Calculated properties

Ta6RhSb (P-4m2) by AM05 -> density of states within about 0.4 eV of the Fermi level 0.763 states/eV per atom
ordered Mg₀.₅Zn₁.₅LaAl₂ (#21), Hg_Al center (site 1 of 3), 1 in 12 by PBEsol -> substitution energy 0.17 eV
Zr₂Co₃Si₄ (#64) by PBEsol -> volume 13.1 Å³ per atom
Sc₂BiO (#129) by r2SCAN+D3(BJ)-ATM -> density of states within about 0.4 eV of the Fermi level 0.435 states/eV per atom
Hf₄GaAsN₂ (#187), Hfᵢ× center, 32-atom cell, from the pure elements by LDA (remark: doubtful: it includes the strain energy of another functional's geometry) -> formation energy 1.33 eV
MgLa₂HfO₆ (#148) by HSE06 -> volume 13.0 Å³ per atom
In3Ga5P7As (Cm), Ge substituting for Ga (site 2 of 5), 1 in 10 by r2SCAN+D3(BJ)-ATM (remark: doubtful: the moment doesn't fit the electron count, so bands are partly filled on this k-mesh) -> net spin moment of the cell 0.553 μB, largest spin moment on one atom 0.088 μB
Al₆N₂P₃As (#8), P_N× center (site 2 of 2), 36-atom cell by optPBE-vdW -> theoretical widest gap near the Fermi level 0.815 eV, theoretical gap between filled and empty levels 0.815 eV
Pt3In (C2/m) by BLYP -> density of states within about 0.4 eV of the Fermi level 0.603 states/eV per atom
Ba₄AsBr₅ (#71), (100)-oriented surface, 9.7 Å film by PBEsol -> electron affinity 2.07 eV
Zr2AlSi2 (C2/c), (010) surface, 7.8 Å film by HSE06 -> density of states within about 0.2 eV of the Fermi level 0.386 states/eV per atom
MgVO₃ (#63), Mo_Mg center, 25% Mo by AM05 -> net spin moment of the cell 6 μB, largest spin moment on one atom 1.285 μB
ordered Zr₀.₅Ti₁.₅N (#38), (010)-oriented surface, 10.4 Å film by r2SCAN+SOC -> work function 3.61 eV
FeAlSi (#107), V_Fe× center, 27-atom cell, from the pure elements by MACE-MPA-0 (machine-learned potential) -> formation energy 2.12 eV
PtAu (P4/nmm), neutral Au vacancy, 36-atom cell by HISS -> density of states within about 0.4 eV of the Fermi level 0.488 states/eV per atom
ZrSiTe (P4/nmm), sheet, 1 layer by r2SCAN+D3(BJ) -> mean distance to the nearest neighbour 2.777 Å, height between the outermost atoms 7.073 Å, lattice constant a 3.654 Å
PdIn₂ (#140), (100)-oriented surface, 6.5 Å film by MACE-MPA-0 (machine-learned potential) -> surface energy 0.74 J/m²
HfCoAl (#189), (101̄0)-oriented surface, 17.7 Å film by BLYP (remark: doubtful: it includes the strain energy of another functional's geometry) -> surface energy 1.65 J/m²
RhCoCuAl₃ (#38) by r2SCAN -> lattice constant a 2.895 Å, lattice constant b 4.152 Å, lattice constant c 12.50 Å, density 6.772 g/cm³, mean distance to the nearest neighbour 2.495 Å, shortest distance between two atoms 2.450 Å
PtPd₃Te₈ (#12), Pt_Pd× center (site 2 of 2), 36-atom cell, from the pure elements by r2SCAN -> formation energy -0.27 eV
InAl₂P₃ (#9), (010)-oriented surface, 11.9 Å film by HSE06 -> surface energy 0.84 J/m²
SrPd₃Cu₂ (#191) by MACE-MPA-0 (machine-learned potential) -> volume 18.1 Å³ per atom
LiLuC₂O₆ (#148), Zn_Li center, 1 in 4 by r2SCAN+D4 -> substitution energy 4.82 eV
ZrTi2N3 (P-3m1) by HSEsol -> density of states within about 0.4 eV of the Fermi level 0.306 states/eV per atom
NbW3CN3 (Cm), Mo substituting for W (next to 1 C and 5 N), 1 in 9 by PET-OMAD-S (machine-learned potential) -> substitution energy -0.43 eV
MgPb₃Sn₂S₆ (#156), Se_S center (site 6 of 6), 1 in 18 by r2SCAN (remark: doubtful: the cells may differ in a second way, such as a distortion that only some of them made, so their differences needn't come from the stated change) -> lattice constant a 4.136 Å, lattice constant c 20.96 Å, mean distance from the doped site to its 6 nearest neighbours 3.011 Å, change in volume per atom 5.694 %
Rh₂Sn (#62), (110)-oriented surface, 10.0 Å film by r2SCAN -> density of states within about 0.2 eV of the Fermi level 0.822 states/eV per atom
CaSn₂O₄ (#74), Sb_Sn center (6-fold site), 1 in 8 by PBEsol -> substitution energy 1.72 eV
InSb₅Se₄Te₅ (#8) by sX-LDA -> theoretical band gap 0.40 eV
PtAg₂Cu₃ (#8), Au_Pt center, 1 in 9 by r2SCAN -> lattice constant a 4.736 Å, lattice constant b 2.734 Å, lattice constant c 13.30 Å, mean distance from the doped site to its 12 nearest neighbours 2.785 Å, change in volume per atom 0.410 %
SnTe₅ (#10), (100)-oriented surface, 5.5 Å film by HSE06 -> electron affinity 5.43 eV
Na₂CrF₄ (#14), (010)-oriented surface, 9.4 Å film by PBEsol -> net magnetic moment 0.57 μB per atom